DFT results

PET-OMat-S+D3(BJ) (machine-learned potential) run on tetragonal YTeBr [P4/nmm] (remark: without LO-TO splitting) finished: highest zone-center phonon frequency = 198 cm-1